Computed values

PBEsol ΔSCF on r²SCAN+rVV10 geometries run on clean amorphous InGaZnO4, surface Ga atom (bonded to 3 O, and to C of the adsorbate; 1.0 Å below the adsorbate-free surface's top heavy atom) beside reacted AlEt3 (split into C4H10Al (on O) and C2H5 (on Ga)), adsorbate coverage of 0.86 per nm² (remark: its lab check passed, but had no case like this; one small patch, and a learned potential made the glass; other products may be lower) finished: core-level Ga 2p3/2 binding-energy shift (relative to the substrate's own line) = 0.17 eV
r²SCAN+rVV10 run on α-cristobalite SiO2(101) slab terminated with F at an areal density of 4.9 nm⁻², etch step (*O)2SiF2 + COF2(g) → (*O)SiF3 + *OCOF (COF2 breaking the Si-O back bond; once the site has reacted with 1 HF), cell area 1.63 nm² finished: calculated gap of the thin slab with its surface states (before the step) = 6.99 eV, calculated gap of the thin slab with its surface states (at the transition state) = 6.90 eV, calculated gap of the thin slab with its surface states (with the products adsorbed) = 6.69 eV
rev-vdW-DF2 with HSE06 band edges run on polar orthorhombic HfO2 (space group Pca21), B replacing O, Wyckoff 4a site with 3 Hf + 1 O neighbours, mean distance 2.21 Å, chemical potentials set to the elemental phases (remark: an unsure finite-size correction; not checked against measurements) finished: formation energy with Fermi level in mid gap = 6.77 eV, most stable charge with Fermi level in mid gap = 5 e